Calculations on a zinc–hydrogen defect pair (Zn$_{\mathrm{Al}}$–H$_{\mathrm{i}}$) in corundum (Al$_2$O$_3$) (total spin moment of 1 μB in the +1 charge state and 0 μB in the 0 charge state) with DD-r²SCAN + one-dimensional multiphonon theory with HSE06 coupling (remark: the carrier changes its orbital on the way; from an extrapolated curve; such values missed their lab check badly, and real capture can be far faster) yield a direct multiphonon capture cross-section at 300 K (hole capture at charge 0) of 3e-15 cm². Calculations on C2 adsorbed on the Al/Ru termination of RuAl(110) with RPBE//rev-vdW-DF2 (remark: the same calculation in rev-vdW-DF2 missed its lab check) yield a formation energy (against CH4(g) and H2(g)) of 3.91 eV. Calculations on diffusion of the pair of substitutional Mo and a vacancy on Al sites in bulk θ-CuAl2 with r²SCAN (remark: not checked against measurements) yield a migration barrier of 1.47 eV. Calculations on C on N's site next to interstitial H in BN (F-43m) (charge -1, spin 1/2, about Cs symmetry, nucleus: N with 1 H at 1.04 Å and 3 B at 1.53 Å, 2.38 Å from the atom with the most spin) with r²SCAN on HSE06 geometries (remark: this charge is never the stable one; the sign means little, as η is near 1) yield a quadrupole coupling eQVzz/h of ¹⁴N of 0.41 MHz. With PBE0-D3(BJ)/SMD//B3LYP-D4, we obtain for the wet chemical oxidation of the Ge-Si bond in SiGe (cluster model GeH$_2$F-SiH$_3$) by HO$_2$⁻ in water (3 more waters included explicitly, 1 mol dm⁻³ etchant, oxidation proceeds stepwise) (remark: this method missed its lab check; no saddle was found, so a constrained structure stands in for it; in ωB97M-V/SMD it lies below a neighboring minimum, so is no barrier from that side) a Gibbs energy of the first transition state relative to the separated reactants (Ge-O forms, 25 °C) of 13.3 kJ/mol. With harmonic transition-state theory on optB88-vdW//rev-vdW-DF2, we obtain for HCOOH* → HCOO* + H* on Ru(0001) precovered with 1.3 dmpd nm⁻² (1.59 nm² cell, dmpd: 2,4-dimethylpentadienyl) (remark: the same calculation in rev-vdW-DF2 missed its lab check on clean surfaces' barriers) a log10 of the forward rate constant in s⁻¹ (200 °C) of 12.6, a log10 of the forward rate constant in s⁻¹ (300 °C) of 12.7, a log10 of the forward rate constant in s⁻¹ (400 °C) of 12.8 and a log10 of the backward rate constant in s⁻¹ (300 °C, per site at unit coverages) of 3.1. With DD-PBE0 on HSE06 geometries, we obtain for a magnesium–tin defect pair (Mg$_{\mathrm{C}}$–Sn$_{\mathrm{C}}$) in cubic diamond (C) (charge -1, spin 1/2, about C1 symmetry, nucleus: Mg with 9 C at 1.82 to 2.07 Å and 1 Sn at 2.30 Å, part of the defect, 1.82 Å from the atom with the most spin) (remark: the isotropic part lacks core polarization) an isotropic ²⁵Mg hyperfine coupling a of 3.17 MHz and an axial ²⁵Mg hyperfine coupling b (A∥ = a + 2b) of -0.31 MHz. Calculations on the reaction Ge-O-H* + TiCl4 → Ge-O-TiCl3* + HCl (next cycle's ligand exchange; following O-H* + GeCl4 → O-GeCl3* + HCl and then O-GeCl3* + H2O → O-GeCl2(OH)* + HCl and then O-GeCl2(OH)* + H2O → O-GeCl(OH)2* + HCl and then O-GeCl(OH)2* + H2O → O-Ge(OH)3* + HCl; the grafted Ge is bonded to one O of the surface) on (101) surface of α-cristobalite SiO$_2$ with 4.9 Q³ silanols per nm² (1.63 nm² supercell) with HSE06-D3(BJ)//r²SCAN+rVV10 (remark: not checked against measurements) yield an adsorption energy before reaction (negative if bound) of -0.86 eV, a reaction energy (from the separated reactants to the separated products) of -0.35 eV, a reaction energy (from the separated reactants to the adsorbed products, before desorption) of -0.87 eV and a desorption energy of the gaseous product of 0.53 eV. With r²SCAN+rVV10, we obtain for the reaction SiF4(g) → SiF3* + F* (dissociative adsorption) at the two atoms of one dimer (bare Si and bare Si) on otherwise H-covered 3C-SiC(001)-2×1 (1.52 nm² cell) a length of the new Si-Si bond in the product of 2.36 Å and a length of the new F-Si bond in the product of 1.60 Å. Calculations on an O atom (neighbours In at 2.06 Å (which has 5 O), In at 2.06 Å (5 O), In at 2.11 Å (6 O); 2.77 Å from the defect) at an O vacancy (charge 0; the missing O was bonded to 3 In and 1 Ga; nearest metals Ga at 1.5 Å, In at 2.0 Å, In at 2.4 Å, In at 2.5 Å and Ga at 3.5 Å) in non-crystalline In-Ga oxide of metal composition In:Ga = 1:1 with LAK ΔSCF on r²SCAN geometries (remark: not checked against measurements; a learned potential made the glass) yield a core-level O 1s binding-energy shift (relative to its element's mean in the defect-free film) of -0.30 eV. With r²SCAN molecular dynamics, we obtain for one impact of a neutral 15 eV Ar atom on reconstructed, unterminated β-Si$_3$N$_4$(0001) slab (impinging along the normal 0.1 Å from the top atom (N), path 0.10 Å from N at the top and 1.47 Å from Si sunk 0.6 Å below the top, 0 K substrate, depth positive below the host's top atom, negative above) (remark: one trajectory, not a mean) a distance from the projectile to its nearest atom (at 111.8 fs) of 2.53 Å, a distance from the projectile to its nearest atom (at 125.8 fs) of 2.71 Å, a distance from the projectile to its nearest atom (at 139.8 fs) of 3.09 Å and a distance from the projectile to its nearest atom (at 153.8 fs) of 3.47 Å. With HSE06 (relaxed in HSE06), we obtain for an O vacancy in amorphous In2O3 (in cells of 150 atoms) (mean value over the sites) (remark: a learned potential made the glass; probably too shallow; leaves out levels buried in the valence band, so may be too shallow; some of its traps are shallow in r2SCAN, and may ionise in a larger cell) a filled Kohn-Sham defect level relative to the conduction band minimum (charge 0) of -0.79 eV. Calculations on an As vacancy near the interface of Al2O3 on In0.5Ga0.5As(110) (0.6 Å into the In0.5Ga0.5As from interface 1, the upper (110) face of In0.5Ga0.5As against Al2O3, at a site bonded to 1 Al + 2 Ga + 1 In) with HSE06 (remark: one site in one model) yield a net spin moment (charge state -1) of 0.00 μB and a shortest distance across the vacancy, Ga-In (charge state -1) of 2.70 Å. With harmonic transition-state theory on RPBE//rev-vdW-DF2, we obtain for the reaction Rh(cyclo[CH2CH2CHCHCH2CHCHCH])(Cp)* → Rh(Cp)* + cyclo[CH2CH2CHCHCH2CHCHCH]* on Rh(100) (remark: close to its periodic image, so may depend on the cell's size; DFT didn't follow the whole path; an earlier saddle may be higher) a log10 of the backward rate constant in s⁻¹ (300 °C, per site at unit coverages) of -4.6. With HSE06 on r²SCAN geometries, we obtain for an O atom (bonded to 3 Ga; 2.52 Å from the defect) at an O vacancy (charge +2; the missing O was bonded to 3 Ga; nearest metals Ga at 2.0 Å, Ga at 2.1 Å, Ga at 2.7 Å, Ga at 2.9 Å and Ga at 3.3 Å) in non-crystalline Ga-Zn oxide of metal composition Ga:Zn = 5:1 (remark: such values missed their lab check; a learned potential made the glass; includes a lasting rearrangement of the glass) a quadrupole coupling C_Q of ¹⁷O of 5.51 MHz. Calculations on AlN with dual cation substitution by Mg (16.7%) and Sn (16.7%) in the layered-hexagonal (h-BN-type) phase, layers held planar (cell and ions relaxed to zero stress, single Al$_{32}$Mg$_8$Sn$_8$N$_{48}$ SQS cell) with HSE06 on r²SCAN+rVV10 geometries (remark: this method missed its lab check) yield a calculated band gap (counting any defect levels) of 2.52 eV. With ωB97X-D3(BJ), we obtain for the homogeneous gas-phase step Ir(Me-amd)(CO)$_2$ + H ⟶ Ir(CH$_3$NC(CH$_3$)NCH$_2$)(CO)$_2$ + H$_2$, with Me-amd = N,N'-dimethylacetamidinate (Me-amd: N,N'-dimethylacetamidinate) a C-H distance (reacting bond in the first reactant) of 1.10 Å, a C-H Mayer bond order (reacting bond in the first reactant) of 0.95, a Hirshfeld charge on the Ir in the first reactant of 0.06 e and a Hirshfeld charge on the C at the reaction site in the first reactant of -0.07 e. With r²SCAN+rVV10, we obtain for ZrO$_2$:Be (Pca2₁, 3.12% cation-site substitution, 1.56% of O sites vacant for charge balance) (ε$_{xx}$ = ε$_{yy}$ = 0% referred to the polar phase's (111) plane, this phase's own lowest-energy orientation, one SQS realization, Zr$_{31}$BeO$_{63}$) (remark: not checked against measurements) an energy relative to the polar Pca21 film of 0.0 meV per formula unit. With LAK on r²SCAN geometries, we obtain for an In atom (bonded to 4 O and 1 H; to 5 O without the defect; 2.21 Å from the defect) at an O vacancy holding one H (charge +1; as H on metal; the missing O was bonded to 4 In and 1 Zn; nearest metals Zn at 2.1 Å, In at 2.3 Å, In at 2.3 Å, In at 2.5 Å and In at 2.7 Å) in non-crystalline In-Zn oxide of metal composition In:Zn = 2:1 (remark: such values missed their lab check, which had only other elements; a learned potential made the glass) a quadrupole coupling C_Q of ¹¹⁵In of 181 MHz. Calculations on an O atom (bonded to 4 Zn at 1.94 to 2.05 Å) in non-crystalline Ga-Zn oxide of metal composition Ga:Zn = 1:2 (quenched, defect-free, sample ID 7) with r²SCAN (remark: such values missed their lab check; a learned potential made the glass; the sign means little, as η is near 1) yield a quadrupole coupling C_Q of ¹⁷O of -2.98 MHz and a field-gradient asymmetry η of 0.90. Calculations on CoAl (Pm-3m) (in shear on (112) along [-1-11], other stresses relaxed) with r²SCAN yield a shortest Co-Co distance (among the unstrained crystal's neighbours, at the highest stress) of 2.64 Å, a longest Co-Co distance (among the unstrained crystal's neighbours, at the highest stress) of 3.32 Å, a shortest Al-Al distance (among the unstrained crystal's neighbours, at the highest stress) of 2.64 Å, a longest Al-Al distance (among the unstrained crystal's neighbours, at the highest stress) of 3.32 Å, a shortest Co-Al distance (among the unstrained crystal's neighbours, at the highest stress) of 2.43 Å and a longest Co-Al distance (among the unstrained crystal's neighbours, at the highest stress) of 2.56 Å. With PBEsol at r²SCAN's lattice, we obtain for a carbon–silicon defect pair (C$_{\mathrm{O}}$–Si$_{\mathrm{Hf}}$) in HfO$_2$ (Pca2$_1$) (charge +4, at a 4-fold site of O, C1 symmetry, local vibrational mode: the 2nd highest of 5, mainly a stretch of O-C) (remark: its lab check passed, but had no case like this) a harmonic wavenumber of 1384 cm-1. Calculations on gaseous ScCl3(NCMe) (name: (acetonitrile)trichloroscandium) with binary-encounter-Bethe (BEB) theory on G0W0 levels//ωB97X-D3(BJ) (remark: not checked against measurements) yield a peak total electron-impact ionization cross section of 20.5 Å² and an electron energy at the peak of the ionization cross section of 70 eV. Calculations on GaN (space group P63mc) doped with 1.2×10²¹ cm⁻³ Bi (2.78% of the N sublattice) (neutral dopants in a periodic supercell, undoped r2SCAN lattice parameters, without SOC) with LAK on r²SCAN geometries (remark: not checked against measurements) yield a calculated mean energy of the second-lowest impurity band in the gap (above the valence band edge) of 1.43 eV, a calculated bottom of the second-lowest impurity band in the gap (above the valence band edge) of 1.30 eV, a calculated top of the second-lowest impurity band in the gap (above the valence band edge) of 1.63 eV, a filling of the second-lowest impurity band in the gap of 100 %, a share on Bi of the second-lowest impurity band in the gap of 34 % and a share on Bi's neighbors of the second-lowest impurity band in the gap of 19 %. With PBE0-D3(BJ)/SMD//B3LYP-D4, we obtain for Ge–Ge bond cleavage by water in the Ge cluster model GeH$_2$(GeH$_3$)-GeH$_3$ in the aqueous phase (in pure water, 6 extra waters treated explicitly, direct reaction without adduct formation, not the most favorable pathway found) (remark: this method missed its lab check; ωB97M-V's barriers for Ge and SiGe are far above those from measured etch rates) a Gibbs energy barrier at 25 °C (largest rise from the reactants or any minimum reached first) of 164.9 kJ/mol. With r²SCAN + Kubo-Greenwood on PBEsol geometries, we obtain for randomly placed Mg atoms on Al sites in IrAl (Pm-3m) (25.0 per 100 lattice sites, or 50% of the Al sites, atoms at rest, averaged over directions) (remark: unreliable and perhaps mostly an artifact, as the method gives even the perfect crystal a sizable resistivity; spin-orbit coupling, which is left out, would probably raise it) a residual resistivity of 5.8 μΩ cm and a residual resistivity per defect concentration of 0.23 μΩ cm per % of sites. Calculations on a C atom (bonded to 3 H and Pt; one of 3 alike) of intact adsorbed Pt(MeCp)Me3 on InGaZnO$_4$ (amorphous, 6.9 surface OH per nm²) (surface concentration Γ = 0.86 nm⁻²) with PBEsol ΔSCF on r²SCAN+rVV10 geometries (remark: its lab check passed, but had no case like this; one small patch, and a learned potential made the glass; the surface is metastable, as it has a lower form; partly dissociated, with a bond stretched by over 18%; a bond of the surface opens) yield a core-level C 1s binding energy (from the vacuum level of the adsorbate-free surface, calibrated to one measured line) of 288.86 eV. Calculations on gaseous MgH(NEtMe) (name: (ethylmethylamido)hydridomagnesium) with binary-encounter-Bethe (BEB) theory on Hartree-Fock orbitals with an ωB97M-V threshold (remark: this method missed its lab check) yield a peak total electron-impact ionization cross section of 14.0 Å². With binary-encounter-Bethe (BEB) theory on G0W0 levels//ωB97X-D3(BJ), we obtain for gaseous BMe(NEtMe) (name: (ethylmethylamido)(methyl)boron) (remark: not checked against measurements) an electron energy at the peak of the ionization cross section of 72 eV. Calculations on P vacancy point defect near the junction of GaAs(001) and In$_{0.5}$Ga$_{0.5}$P lattice-coherent with it in the plane (0.7 Å into In$_{0.5}$Ga$_{0.5}$P from interface no. 1, site having 3 Ga and 1 In atoms as bonding partners) with HSE06 (remark: one site in one model) yield a net spin moment (charge state -3) of 0.00 μB and a shortest distance across the vacancy, Ga-In (charge state -3) of 2.65 Å. Calculations on the O interstitial at the SiO$_2$/Si$_{0.5}$Ge$_{0.5}$(001) interface (Si$_{0.5}$Ge$_{0.5}$ strained to Si) (1.9 Å into the amorphous SiO2 from interface 1, bonded to 2 Si at charge 0) with TASK (remark: one site in one model; shallow levels aren't counted) yield a stable charge across the gap of Si0.5Ge0.5 of 0.00 e. With PBEsol on HSE06 geometries, we obtain for P on Si's site next to P on Si's site in HfSiO4 (I41/amd) (charge -1, spin 1/2, about C1 symmetry) (remark: this charge is never the stable one) a net spin on all the Hf atoms of 0.09 electrons, a net spin on all the O atoms of 0.41 electrons, a net spin on all the P atoms of 0.47 electrons and a net spin on all the Si atoms of 0.02 electrons.